{"formula": "GaIn3Te2Se2", "sg": "F222", "case": "(010) plane strained biaxially by -1.5%", "xc": "GGA-PBE", "maximum distance from In to its first-shell neighbors [Å]": 3.502, "ε_⊥ (normal to the (010) plane) [%]": 0.992}